crystal  symmetry  method  remark  mixing energy relative to BaRhIrSn2 and BaRhCuSn2 in the I-4m2 structure [meV atom⁻¹]
Ba3Rh3CuIr2Sn6  F222  DFT-LDA  doubtful: it includes the strain energy of another functional's geometry  -2.390